Calculated properties

Crystal, Space group, System, Functional, Remark, Result
AlSb, F-43m, interstitial Fe, DD-RSH-CAM, a lower state may be missing; not converged with the cell's size; this method missed its lab check on levels, ZPL of the conduction-band-to-defect transition (initial charge state +2) 1.15 eV; relaxation energy for electron capture in charge state +2 0.12 eV; mean phonon energy E_ph for capture of an electron by the +2 charge state 35 meV; lower bound on the electron–phonon coupling strength (Huang–Rhys S) for electron capture at defect charge +2 3.5; classical barrier for electron capture by multiphonon emission at a center of charge +2 2.16 eV; luminescence peak if a centre of charge +2 captures an electron radiatively 1.03 eV
2H-MoSe2, -, Zr_Mo defect, r2SCAN+rVV10 with HSE06 band edges, -, "ZPL energy for hole capture by the -2 charge state 0.72 eV; relaxation energy for hole capture in charge state -2 0.01 eV; spectral width of the emission at room temperature (h⁺ capture, initial q = -2) 0.07 eV"
rutile TiO2, P42/mnm, Pd_Ti defect, r2SCAN with HSE06 band edges, a charge may not be stable, "ZPL energy for hole capture by the -1 charge state 2.01 eV; relaxation energy for hole capture in charge state -1 0.77 eV; ⟨ħω⟩ (h⁺ capture, initial q = -1) 80 meV; S (Huang–Rhys, lower bound) for h⁺ capture at q = -1 9.6; classical hole capture barrier from the configuration coordinate diagram (initial charge -1) 0.50 eV; spectral width of the emission at room temperature (h⁺ capture, initial q = -1) 0.61 eV"
hawleyite (CdS), -, Cr_i defect, DD-RSH-CAM, a lower state may be missing; this method missed its lab check on levels, "ZPL energy for hole capture by the +1 charge state 1.72 eV; relaxation energy for hole capture in charge state +1 0.57 eV; ⟨ħω⟩ (h⁺ capture, initial q = +1) 31 meV; S (Huang–Rhys, lower bound) for h⁺ capture at q = +1 18.3; classical hole capture barrier from the configuration coordinate diagram (initial charge +1) 0.59 eV; emission maximum assuming radiative hole capture by a center of charge +1 1.15 eV"
monoclinic gallium aluminum nitride GaAl7N8, Cm, "Na_Al defect, an ordered alloy, on the 2a site with 4 N neighbours at a mean 1.90 Å", r2SCAN with HSE06 band edges + a polaron self-interaction correction, a lower state may be missing, ZPL of the conduction-band-to-defect transition (initial charge state -1) 2.98 eV; relaxation energy for electron capture in charge state -1 0.62 eV; mean phonon energy E_ph for capture of an electron by the -1 charge state 75 meV; lower bound on the electron–phonon coupling strength (Huang–Rhys S) for electron capture at defect charge -1 8.3; classical barrier for electron capture by multiphonon emission at a center of charge -1 2.21 eV; emission bandwidth at room temperature for electron capture by a center of charge -1 0.54 eV
4H-SiC, -, "Mg_C defect, on the 2a site with 4 Si neighbours at a mean 1.89 Å", r2SCAN with HSE06 band edges, an unsure finite-size correction, ZPL of the conduction-band-to-defect transition (initial charge state +3) 1.83 eV; relaxation energy for electron capture in charge state +3 0.64 eV; mean phonon energy E_ph for capture of an electron by the +3 charge state 49 meV; lower bound on the electron–phonon coupling strength (Huang–Rhys S) for electron capture at defect charge +3 13.0; classical barrier for electron capture by multiphonon emission at a center of charge +3 0.56 eV; emission bandwidth at room temperature for electron capture by a center of charge +3 0.48 eV
alpha-Bi2Te3, -, Cr_i defect, HSE, a lower state may be missing; this method missed its lab check on levels, "ZPL energy for hole capture by the +1 charge state 0.46 eV; relaxation energy for hole capture in charge state +1 0.16 eV; ⟨ħω⟩ (h⁺ capture, initial q = +1) 12 meV; S (Huang–Rhys, lower bound) for h⁺ capture at q = +1 13.6; classical hole capture barrier from the configuration coordinate diagram (initial charge +1) 0.14 eV; emission maximum assuming radiative hole capture by a center of charge +1 0.30 eV"
zinc-blende ZnSe, F-43m, Ge_Zn defect, HSE, a charge may not be stable, "ZPL energy for hole capture by the 0 charge state 1.31 eV; relaxation energy for hole capture in charge state 0 0.45 eV; ⟨ħω⟩ (h⁺ capture, initial q = 0) 22 meV; S (Huang–Rhys, lower bound) for h⁺ capture at q = 0 20.7; classical hole capture barrier from the configuration coordinate diagram (initial charge 0) 0.41 eV; emission maximum assuming radiative hole capture by a center of charge 0 0.86 eV"
orthorhombic hafnium oxide HfO2, Pca21, "As_O defect, on the 4a site with 3 Hf + 1 O neighbours at a mean 2.21 Å", HSE, a charge may not be stable; not checked against measurements, "ZPL energy for hole capture by the -1 charge state 3.35 eV; relaxation energy for hole capture in charge state -1 1.11 eV; ⟨ħω⟩ (h⁺ capture, initial q = -1) 49 meV; classical hole capture barrier from the configuration coordinate diagram (initial charge -1) 1.14 eV; emission maximum assuming radiative hole capture by a center of charge -1 2.24 eV; spectral width of the emission at room temperature (h⁺ capture, initial q = -1) 0.64 eV"
2H-WSe2, -, Na_W defect, HSE, -, "ZPL energy for hole capture by the -2 charge state 0.93 eV; relaxation energy for hole capture in charge state -2 0.08 eV; ⟨ħω⟩ (h⁺ capture, initial q = -2) 18 meV; S (Huang–Rhys, lower bound) for h⁺ capture at q = -2 4.5; classical hole capture barrier from the configuration coordinate diagram (initial charge -2) 2.25 eV; emission maximum assuming radiative hole capture by a center of charge -2 0.85 eV"
LiNbO3-type TaLiO3, -, Sn_Ta defect, DD-RSH-CAM, this method missed its lab check on levels, ZPL of the conduction-band-to-defect transition (initial charge state 0) 4.70 eV; relaxation energy for electron capture in charge state 0 1.69 eV; mean phonon energy E_ph for capture of an electron by the 0 charge state 54 meV; lower bound on the electron–phonon coupling strength (Huang–Rhys S) for electron capture at defect charge 0 31.1; classical barrier for electron capture by multiphonon emission at a center of charge 0 1.34 eV; luminescence peak if a centre of charge 0 captures an electron radiatively 3.01 eV
zircon-type ZrSiO4, -, Er_Zr defect, r2SCAN with HSE06 band edges + a polaron self-interaction correction, this method missed its lab check on levels, ZPL of the conduction-band-to-defect transition (initial charge state 0) 5.62 eV; relaxation energy for electron capture in charge state 0 1.06 eV; mean phonon energy E_ph for capture of an electron by the 0 charge state 75 meV; lower bound on the electron–phonon coupling strength (Huang–Rhys S) for electron capture at defect charge 0 14.3; classical barrier for electron capture by multiphonon emission at a center of charge 0 4.88 eV; emission bandwidth at room temperature for electron capture by a center of charge 0 0.70 eV
2H-MoS2, P63/mmc, C_Mo defect, DD-RSH-CAM, -, ZPL of the conduction-band-to-defect transition (initial charge state 0) 0.99 eV; relaxation energy for electron capture in charge state 0 0.08 eV; mean phonon energy E_ph for capture of an electron by the 0 charge state 31 meV; lower bound on the electron–phonon coupling strength (Huang–Rhys S) for electron capture at defect charge 0 2.5; classical barrier for electron capture by multiphonon emission at a center of charge 0 2.69 eV; luminescence peak if a centre of charge 0 captures an electron radiatively 0.91 eV
MgO, Fm-3m, interstitial Ar, DD-RSH-CAM, the carriers may be the host's own; a lower state may be missing; a charge may not be stable; the guest may have taken a host atom's site; this method missed its lab check on levels, ZPL of the conduction-band-to-defect transition (initial charge state +3) 7.43 eV; relaxation energy for electron capture in charge state +3 1.64 eV; mean phonon energy E_ph for capture of an electron by the +3 charge state 116 meV; lower bound on the electron–phonon coupling strength (Huang–Rhys S) for electron capture at defect charge +3 14.1; classical barrier for electron capture by multiphonon emission at a center of charge +3 5.09 eV; luminescence peak if a centre of charge +3 captures an electron radiatively 5.79 eV
monoclinic Al7BN8, Cm, "Mo_Al defect, an ordered alloy, on the 4b site with 4 N neighbours at a mean 1.90 Å", r2SCAN with HSE06 band edges, -, ZPL of the conduction-band-to-defect transition (initial charge state +2) 2.81 eV; relaxation energy for electron capture in charge state +2 0.73 eV; mean phonon energy E_ph for capture of an electron by the +2 charge state 84 meV; classical barrier for electron capture by multiphonon emission at a center of charge +2 1.47 eV; emission bandwidth at room temperature for electron capture by a center of charge +2 0.61 eV
cubic BAs, F-43m, interstitial Mo, HSE, a lower state may be missing; this method missed its lab check on levels, ZPL of the conduction-band-to-defect transition (initial charge state +1) 1.29 eV; relaxation energy for electron capture in charge state +1 0.10 eV; mean phonon energy E_ph for capture of an electron by the +1 charge state 44 meV; lower bound on the electron–phonon coupling strength (Huang–Rhys S) for electron capture at defect charge +1 2.2; classical barrier for electron capture by multiphonon emission at a center of charge +1 3.74 eV; luminescence peak if a centre of charge +1 captures an electron radiatively 1.20 eV
β-Ga2O3, C2/m, "B on Ga's site, on the 4i site with 4 O neighbours at a mean 1.85 Å", HSE, -, ZPL of the conduction-band-to-defect transition (initial charge state +1) 3.34 eV; relaxation energy for electron capture in charge state +1 1.98 eV; mean phonon energy E_ph for capture of an electron by the +1 charge state 47 meV; lower bound on the electron–phonon coupling strength (Huang–Rhys S) for electron capture at defect charge +1 42.2; classical barrier for electron capture by multiphonon emission at a center of charge +1 0.23 eV; luminescence peak if a centre of charge +1 captures an electron radiatively 1.36 eV
beta-Si3N4, -, Nb_Si defect, HSE, this method missed its lab check on levels, ZPL of the conduction-band-to-defect transition (initial charge state +1) 3.21 eV; relaxation energy for electron capture in charge state +1 0.70 eV; mean phonon energy E_ph for capture of an electron by the +1 charge state 112 meV; lower bound on the electron–phonon coupling strength (Huang–Rhys S) for electron capture at defect charge +1 6.2; classical barrier for electron capture by multiphonon emission at a center of charge +1 2.26 eV; luminescence peak if a centre of charge +1 captures an electron radiatively 2.51 eV
cubic Y2O3, -, K_i defect, HSE, the carriers may be the host's own; a lower state may be missing; this method missed its lab check on levels, "ZPL energy for hole capture by the 0 charge state 4.78 eV; relaxation energy for hole capture in charge state 0 1.25 eV; ⟨ħω⟩ (h⁺ capture, initial q = 0) 51 meV; S (Huang–Rhys, lower bound) for h⁺ capture at q = 0 24.7; classical hole capture barrier from the configuration coordinate diagram (initial charge 0) 2.48 eV; emission maximum assuming radiative hole capture by a center of charge 0 3.53 eV"
tetragonal GeSi3, P-4m2, "N_Ge defect, an ordered alloy", HSE, this method missed its lab check on levels, ZPL of the conduction-band-to-defect transition (initial charge state +1) 0.62 eV; relaxation energy for electron capture in charge state +1 0.43 eV; mean phonon energy E_ph for capture of an electron by the +1 charge state 13 meV; lower bound on the electron–phonon coupling strength (Huang–Rhys S) for electron capture at defect charge +1 33.1; classical barrier for electron capture by multiphonon emission at a center of charge +1 0.02 eV
alpha-AlF3, -, Ta_Al defect, DD-RSH-CAM, -, ZPL of the conduction-band-to-defect transition (initial charge state +2) 8.15 eV; relaxation energy for electron capture in charge state +2 1.77 eV; mean phonon energy E_ph for capture of an electron by the +2 charge state 92 meV; lower bound on the electron–phonon coupling strength (Huang–Rhys S) for electron capture at defect charge +2 19.1; classical barrier for electron capture by multiphonon emission at a center of charge +2 5.75 eV; luminescence peak if a centre of charge +2 captures an electron radiatively 6.38 eV
sellaite (MgF2), -, Sb_Mg defect, r2SCAN with HSE06 band edges, -, "ZPL energy for hole capture by the 0 charge state 6.72 eV; relaxation energy for hole capture in charge state 0 2.01 eV; ⟨ħω⟩ (h⁺ capture, initial q = 0) 50 meV; S (Huang–Rhys, lower bound) for h⁺ capture at q = 0 39.9; classical hole capture barrier from the configuration coordinate diagram (initial charge 0) 2.77 eV; spectral width of the emission at room temperature (h⁺ capture, initial q = 0) 0.86 eV"
polar orthorhombic ZrO2, -, Ge_Zr defect, r2SCAN with HSE06 band edges, -, "ZPL energy for hole capture by the -2 charge state 3.55 eV; relaxation energy for hole capture in charge state -2 1.21 eV; ⟨ħω⟩ (h⁺ capture, initial q = -2) 59 meV; S (Huang–Rhys, lower bound) for h⁺ capture at q = -2 20.5; classical hole capture barrier from the configuration coordinate diagram (initial charge -2) 1.13 eV; spectral width of the emission at room temperature (h⁺ capture, initial q = -2) 0.70 eV"
cuprite (Cu2O), -, B_O defect, r2SCAN with HSE06 band edges, -, ZPL of the conduction-band-to-defect transition (initial charge state +1) 1.03 eV; relaxation energy for electron capture in charge state +1 0.30 eV; mean phonon energy E_ph for capture of an electron by the +1 charge state 17 meV; lower bound on the electron–phonon coupling strength (Huang–Rhys S) for electron capture at defect charge +1 17.6; classical barrier for electron capture by multiphonon emission at a center of charge +1 0.46 eV; emission bandwidth at room temperature for electron capture by a center of charge +1 0.30 eV